| compound | space group | functional | calculated band gap [eV] |
|---|---|---|---|
| AgHfSbSe<sub>4</sub> | P4<sub>1</sub>22 | hybrid DFT (HSE06) | 1.48 |